Simulation summary

Crystal & Space group & Functional & Average Drude plasma frequency [eV] \\
\hline
Ni$_{25}$Si$_{9}$ & P$\bar{3}$ & r2SCAN, from the Fermi surface & 2.32 \\
ThCr2Si2-type SrCo$_{2}$Si$_{2}$ & - & r2SCAN, from the Fermi surface & 3.72 \\
MnIr$_{5}$ & P2/m & r2SCAN, from the Fermi surface & 5.49 \\
Ru$_{5}$Si & P$\bar{6}$2m & r2SCAN, from the Fermi surface & 4.16 \\
W2ReRh3 & Pmma & r2SCAN, from the Fermi surface & 5.63 \\
TmLu$_{3}$Al$_{8}$ & R3m & r2SCAN, from the Fermi surface & 3.95 \\
TaMnIr$_{2}$ & P4/mmm & r2SCAN, from the Fermi surface & 5.16 \\
ThNi$_{2}$Ir$_{3}$ & P6/mmm & r2SCAN, from the Fermi surface & 4.34 \\
VFeCo$_{2}$ & P4/mmm & r2SCAN, from the Fermi surface & 4.78 \\
Re$_{2}$MnOsIr$_{4}$ & Pmma & r2SCAN, from the Fermi surface & 3.95 \\
Nb2FeAl3 & P4332 & r2SCAN, from the Fermi surface & 1.02 \\
L12 LuAl$_{3}$ & - & r2SCAN, from the Fermi surface & 6.31 \\
MnFe5Al6 & Cmmm & r2SCAN, from the Fermi surface & 2.83 \\
TiMnAl & Imma & r2SCAN, from the Fermi surface & 3.80 \\
CrB-type ThIr & - & r2SCAN, from the Fermi surface & 5.56 \\
HfZrNi2 & Pmc21 & r2SCAN, from the Fermi surface & 3.20 \\
VRu$_{3}$Ir$_{2}$ & P1 & r2SCAN, from the Fermi surface & 4.14 \\
Sc$_{2}$CuAl$_{3}$ & R$\bar{3}$m & r2SCAN, from the Fermi surface & 4.80 \\
NbNi$_{5}$ & F$\bar{4}$3m & r2SCAN, from the Fermi surface & 3.12 \\
HfRuSb & F$\bar{4}$3m & r2SCAN, from the Fermi surface & 4.18 \\
MoRe7Al4 & Cm & r2SCAN, from the Fermi surface & 4.37 \\
ZrFeAl & Imma & r2SCAN, from the Fermi surface & 3.59 \\
ε-dititanium nitride & - & r2SCAN, from the Fermi surface & 3.94 \\
Ta$_{2}$FeOsAl$_{2}$ & P4/mmm & r2SCAN, from the Fermi surface & 4.11 \\